Compound  Symmetry  System  Functional  Remark  Result
FeAl(211) slab  Pm-3m  16.2 Å slab, relaxed in the 1×1 cell, a cut that shares one atomic plane's atoms between the two sides, with Al outermost on one side and Fe on the other, on the side cut with Fe outermost, for the outermost Fe atom  r2SCAN meta-GGA  a lower, probably false magnetic state was set aside  z − z_bulk (z along the outward surface normal) -0.46 Å; displacement parallel to the surface from the ideal bulk site 2.35 Å; Bader charge -0.46 e; minimum Fe-Fe distance 2.055 Å
AlN  P63mc  (10-11) surface, wurtzite structure, 18.9 Å slab, relaxed in the 1×1 cell, cut between atomic planes 0.39 Å apart, with Al outermost on both sides, on one of the slab's two faces, for the N atom 0.73 Å below the outermost atom  r2SCAN meta-GGA  may depend on the slab's thickness  z − z_bulk (z along the outward surface normal) 0.01 Å; displacement parallel to the surface from the ideal bulk site 0.18 Å; Bader charge -2.43 e; nearest N–Al separation 1.863 Å; atomic magnetic moment 0.08 μ_B
CdTe(100) slab  F-43m  Cd termination, Te site 0.14 Å deeper than the outermost atom, 19.7 Å slab with Te-terminated back face, cleaved at a 1.64 Å interplanar gap, geometry optimized with 1×1 periodicity  r2SCAN meta-GGA  the clean faces are a reconstruction, which may need heat to form; may depend on the slab's thickness  z − z_bulk (z along the outward surface normal) 0.32 Å; displacement parallel to the surface from the ideal bulk site 0.03 Å; Bader charge -0.60 e; nearest Te–Cd separation 2.935 Å; atomic magnetic moment 0.00 μ_B
SrO(211) slab  Fm-3m  outermost Sr atom of a 15.8 Å thick slab, relaxed 1×1 surface cell, cleaved between atomic planes spaced 1.05 Å apart, both surfaces Sr/O-terminated  r2SCAN meta-GGA  may depend on the slab's thickness  z − z_bulk (z along the outward surface normal) 0.47 Å; displacement parallel to the surface from the ideal bulk site 2.28 Å; Bader charge 1.44 e; nearest Sr–O separation 2.247 Å
Rh  Fm-3m  step along [001] on the (110) surface, mean for Rh atoms coordinated by 11 atoms within 3.20 Å, non-reconstructed (430) vicinal with single-height steps separating terraces of width 9.3 Å  DFT (PBEsol)  -  outward displacement from the bulk position normal to the vicinal surface 0.03 Å; average bond length change relative to bulk -0.6 %; occupied d-band center relative to the Fermi level -3.01 eV
HfC(111) slab  Fm-3m  slab thickness 16.1 Å, surface cell 1×1, ions relaxed, plane spacing d = 1.34 Å at the cut, as-cut terminations Hf and C, Hf side, Hf atom nearest the vacuum  r2SCAN meta-GGA  r2SCAN probably overstates the clean faces' magnetism; may depend on the slab's thickness  z − z_bulk (z along the outward surface normal) -0.12 Å; displacement parallel to the surface from the ideal bulk site 0.00 Å; Bader charge 1.25 e; nearest Hf–C separation 2.217 Å; atomic magnetic moment 0.70 μ_B
Cu  Fm-3m  kink in the step along [1-10] on the (110) surface, no reconstruction, (10 11 -2) vicinal surface with 9.4 Å wide terraces and a kink-kink distance of 10.1 Å, average for 9-fold coordinated Cu atoms (neighbors within 3.03 Å)  DFT (PBEsol)  -  outward displacement from the bulk position normal to the vicinal surface 0.00 Å; average bond length change relative to bulk -0.7 %; occupied d-band center relative to the Fermi level -2.57 eV
Ni  Fm-3m  B step (close-packed, with a triangular microfacet) on the (111) surface, stepped (331) face without reconstruction, monolayer steps, 5.0 Å terrace width, 11-coordinate Ni atom counting bonds up to 2.94 Å  DFT (PBEsol)  -  outward displacement from the bulk position normal to the vicinal surface 0.03 Å; average bond length change relative to bulk -0.3 %; occupied d-band center relative to the Fermi level -2.04 eV; atomic magnetic moment 0.63 μ_B
V  Im-3m  (100) surface, 16.4 Å slab, relaxed in the 1×1 cell, cut between atomic planes 1.49 Å apart, for the outermost V atom  r2SCAN meta-GGA  r2SCAN probably overstates the clean faces' magnetism  z − z_bulk (z along the outward surface normal) -0.16 Å; displacement parallel to the surface from the ideal bulk site 0.00 Å; Bader charge -0.06 e; minimum V-V distance 2.484 Å; atomic magnetic moment 0.92 μ_B
Cu3Pt(111) slab  Pm-3m  L12 structure, 17.0 Å slab, relaxed in the 1×1 cell, cut between atomic planes 2.13 Å apart, with Cu and Pt outermost on both sides, for the outermost Cu atom  r2SCAN meta-GGA  -  z − z_bulk (z along the outward surface normal) -0.02 Å; displacement parallel to the surface from the ideal bulk site 0.03 Å; Bader charge 0.18 e; minimum Cu-Cu distance 2.559 Å
PbS(111) slab  Fm-3m  slab thickness 17.3 Å, surface cell 1×1, ions relaxed, plane spacing d = 1.73 Å at the cut, as-cut terminations Pb and S, Pb side, Pb atom nearest the vacuum  r2SCAN meta-GGA  may depend on the slab's thickness  z − z_bulk (z along the outward surface normal) 0.29 Å; displacement parallel to the surface from the ideal bulk site 0.00 Å; Bader charge 0.70 e; nearest Pb–S separation 2.785 Å; atomic magnetic moment 0.00 μ_B
Ti  P6_3/mmc  open step along [1-100] on the (0001) surface, stepped (11-27) face without reconstruction, monolayer steps, 5.1 Å terrace width, two alternating steps averaged, mean of the 10-coordinate Ti atoms counting bonds up to 3.41 Å  DFT (PBEsol)  -  outward displacement from the bulk position normal to the vicinal surface -0.14 Å; average bond length change relative to bulk -0.8 %; occupied d-band center relative to the Fermi level -1.13 eV